Calculated properties

Within HSE06 hybrid DFT, Mg2InPN4 [Pmn21] is found to have a formation enthalpy of -0.74 eV/atom. Within HSE06+D3, PbGeAs2 [No. 122] is found to have a formation enthalpy of 0.12 eV/atom. Within r2SCAN meta-GGA, Ag2ZnO2 [P21/c] is found to have a formation enthalpy of -0.68 eV/atom. Within r2SCAN+rVV10, Cs2HgSnTe4 [No. 121] is found to have a formation enthalpy of -0.73 eV/atom. Ba8AgP5 [No. 17] was studied in r2SCAN+rVV10, where its formation enthalpy equals -1.16 eV/atom. PbSn2Te3 [No. 36] was studied in r2SCAN+rVV10, where its formation enthalpy equals -0.32 eV/atom. spinel Ni2GeO4 was studied in r2SCAN meta-GGA, where its formation enthalpy equals -1.50 eV/atom. Li5MgAlSi [R3m] was studied in r2SCAN meta-GGA, where its formation enthalpy equals -0.17 eV/atom. Within DFT (PBEsol), HgPt2O6 [No. 58] is found to have a formation enthalpy of -0.32 eV/atom. Within r2SCAN meta-GGA, Ti4SbN4 [I4/mmm] is found to have a formation enthalpy of -1.63 eV/atom. Within optB86b-vdW, Nb2WO6 [No. 136] is found to have a formation enthalpy of -2.46 eV/atom. Within r2SCAN meta-GGA, ZrNbN [No. 129] is found to have a formation enthalpy of -1.26 eV/atom.